{"formula": "bulk-phase W", "sg": "Im-3m", "case": "etch reaction W(s) + 5 CO(g) → W(CO)5(g)", "xc": "RPBE//r2SCAN+rVV10", "remark": "not checked against measurements", "overall reaction energy per atom removed [eV]": -2.63}